When Cu/Cu(111), single adatom at a B-type step with alternating Cu and Ta edge atoms is calculated with transition-state theory on RPBE with r²SCAN+rVV10's prefactor (remark: the same calculation in r2SCAN+rVV10 missed its lab check on barriers; the adatom is metastable, as it's lower once it enters or rearranges the surface; the added element's arrangement is assumed), the step-down hop rate per path at 25 °C is 3e+10 s⁻¹ and the step-down hop rate per path at 100 °C is 7.3e+10 s⁻¹.
When Ir/Ir(111), single adatom at a B-type step with alternating Ir and Sn edge atoms is calculated with transition-state theory on r²SCAN+rVV10 (remark: this method missed its lab check on barriers; the search for paths was incomplete; the adatom is metastable, as it's lower once it enters or rearranges the surface; a saddle lies slightly off the traced path; the added element's arrangement is assumed), the step-down hop rate per path at 25 °C is 0.00030 s⁻¹, the step-down hop rate per path at 100 °C is 0.43 s⁻¹, the step-down hop rate per path at 250 °C is 1700 s⁻¹ and the step-down hop rate per path at 400 °C is 170000 s⁻¹.